DFT results

hexagonal C1 Y9 (P6$_{3}$/mmc, No. 194)
functional: r2SCAN
calculated band gap: 0.00 eV